Calculated properties

HgSnSe in P3m1 was studied in DFT (LDA) (remark: without LO-TO splitting), where its highest optical phonon frequency at Γ equals 139 cm⁻¹.